Computed values

formula & space group & system & method & solution energy of Co [eV] & enthalpy of solution of Co at saturation [eV] & misfit volume of Co [Å3] \\
\hline
Y2CuGe3 & Fmmm & dilute Co solute & r2SCAN & -0.18 & 0.44 & -0.8 \\
Hf3N & R-3c, no. 167 & cobalt dissolved at low concentration & r2SCAN & 0.92 & 1.83 & 11.3 \\
MnGe2 & I4/mcm, no. 140 & cobalt dissolved at low concentration & r2SCAN & -0.52 & -0.12 & 1.0 \\